Simulation summary

| compound | space group | system | method | result |
|---|---|---|---|---|
| ZnSiP2 | Pna21, #33 | +0.75% uniaxial strain parallel to [100] | MACE-MPA-0 (machine-learned potential) | energy relative to the unstrained cell 0.369 meV/atom; uniaxial stress, positive in tension 0.794 GPa |
| K4RuO4 | C2/m, #12 | - | MACE-MPA-0 (machine-learned potential) | shear modulus (Hill average) 14.39 GPa; Young's modulus (Hill average) 37.41 GPa; Poisson's ratio (Hill average) 0.300; longitudinal speed of sound in a polycrystal 4.107 km/s; transverse speed of sound in a polycrystal 2.197 km/s; elastic Debye temperature 269.6 K |